At the r2SCAN on HSE06 geometries level, In on Si's site next to interstitial Cr in diamond cubic Si (Fd-3m) (charge 0, spin 5/2, about C3v symmetry, nucleus: Si with 4 Si at 2.32 to 2.36 Å, 4.82 Å from the atom with the most spin, mean of 3 alike) (remark: the isotropic part lacks core polarization) shows an isotropic ²⁹Si hyperfine coupling a of -6.68 MHz and an axial ²⁹Si hyperfine coupling b (A∥ = a + 2b) of -0.39 MHz.